[r2SCAN+rVV10] a single Ru adatom on Cu(110) under 1.5% of biaxial compression (remark: not checked against measurements): minimum activation energy for surface diffusion by hopping = 0.342 eV, activation energy for surface diffusion by hopping, second-lowest-barrier direction = 1.913 eV
[r2SCAN+rVV10] single Ta atom adsorbed on TiN(111) with a complete O overlayer at the bulk-continuation N sites (remark: this method missed its lab check on barriers; an idealized termination): minimum activation energy for surface diffusion by hopping = 1.244 eV
[r2SCAN+rVV10] single Co atom adsorbed on a pseudomorphic Cu single layer on Co(0001) (remark: not checked against measurements; the added element's arrangement is assumed): minimum activation energy for surface diffusion by hopping = 0.017 eV
[rev-vdW-DF2] Co/1T-SnS2 monolayer (single adatom) (remark: the same calculation in r2SCAN+rVV10 missed its lab check on barriers): minimum activation energy for surface diffusion by hopping = 1.438 eV
[r2SCAN+rVV10] single Bi adatom on 1L-MoS2 (remark: this method missed its lab check on barriers): minimum activation energy for surface diffusion by hopping = 0.024 eV
[r2SCAN+rVV10] a single Cu adatom on one layer of pseudomorphic Pt on Ir(111) (remark: not checked against measurements; the added element's arrangement is assumed): minimum activation energy for surface diffusion by hopping = 0.174 eV
[r2SCAN+rVV10] a single W adatom on one layer of pseudomorphic Pd on Mo(110) (remark: not checked against measurements; the adatom is metastable, as it's lower once it enters or rearranges the surface; the added element's arrangement is assumed): minimum activation energy for surface diffusion by hopping = 0.920 eV, barrier for replacement of a surface-layer atom by the adatom (exchange process) = 0.307 eV
[RPBE] isolated Nb adatom on one pseudomorphic Nb layer grown on Ta(110) (remark: not checked against measurements; functionals disagree on its spin; the added element's arrangement is assumed): minimum activation energy for surface diffusion by hopping = 0.277 eV
[HSE06//r2SCAN+rVV10] individual zirconium atom on otherwise adsorbate-free silicon (100) with rows of buckled dimers forming a p(2×2) structure (remark: the same calculation in r2SCAN+rVV10 missed its lab check on barriers; the program warned about an electronic state; assumes that the spin changes freely along the path): minimum activation energy for surface diffusion by hopping = 1.877 eV
[r2SCAN+rVV10] a single Ce adatom on Ag(111) (remark: this method missed its lab check on barriers): minimum activation energy for surface diffusion by hopping = 0.017 eV
[r2SCAN+rVV10] single Ru adatom on Ru(0001) with a 3:1 Ru:Ir mixed surface layer (remark: not checked against measurements; functionals disagree on its spin; the added element's arrangement is assumed): minimum activation energy for surface diffusion by hopping = 0.365 eV
[RPBE] single Mo adatom on 1 ML pseudomorphic Cu/Rh(111) (remark: not checked against measurements; the adatom is metastable, as it's lower once it enters or rearranges the surface; it may sink or react before it hops; it's partly embedded in the top layer; the added element's arrangement is assumed): minimum activation energy for surface diffusion by hopping = 0.601 eV, barrier for replacement of a surface-layer atom by the adatom (exchange process) = 0.009 eV
[PBEsol] isolated Nb adatom on one pseudomorphic Nb layer grown on W(110) (remark: not checked against measurements; the added element's arrangement is assumed): minimum activation energy for surface diffusion by hopping = 0.278 eV
[r2SCAN+rVV10] Rh/θ-TaN(0001) (single adatom, clean Ta-terminated surface) (remark: this method missed its lab check on barriers; the slab's magnetism may be an artefact): minimum activation energy for surface diffusion by hopping = 0.451 eV
[r2SCAN+rVV10] individual In adatom on monolayer graphene (remark: this method missed its lab check on barriers): minimum activation energy for surface diffusion by hopping = 0.084 eV
[r2SCAN+rVV10] a single Zn adatom on Zn(0001) (remark: this method missed its lab check on barriers): minimum activation energy for surface diffusion by hopping = 0.009 eV
[r2SCAN+rVV10] a single C adatom on monolayer WSe2 (remark: this method missed its lab check on barriers; the adatom is metastable, as it's lower once it enters or rearranges the surface; it may sink or react before it hops): minimum activation energy for surface diffusion by hopping = 2.750 eV
[PBEsol] single Pd adatom on clean GaN(10-10) (remark: the same calculation in r2SCAN+rVV10 missed its lab check on barriers): minimum activation energy for surface diffusion by hopping = 0.447 eV, activation energy for surface diffusion by hopping, second-lowest-barrier direction = 0.734 eV
[rev-vdW-DF2] a single Mn adatom on bare tetragonal W2N(001), of the β-Mo2N type (remark: the same calculation in r2SCAN+rVV10 missed its lab check on barriers; the adatom is metastable, as it's lower once it enters or rearranges the surface; the surface is metastable, as it has a lower form): minimum activation energy for surface diffusion by hopping = 0.671 eV
[r2SCAN+rVV10] single Co adatom on bare α-quartz SiO2(0001), closed by siloxane bridges (remark: this method missed its lab check on barriers; a lower route may have been missed): minimum activation energy for surface diffusion by hopping = 0.134 eV
[r2SCAN+rVV10] single Ru adatom on monolayer h-BN (remark: this method missed its lab check on barriers): minimum activation energy for surface diffusion by hopping = 0.342 eV